Simulation summary

At the linear response in r2SCAN level, Ba2Pt (R-3m) shows a λep (r2SCAN) of 0.13.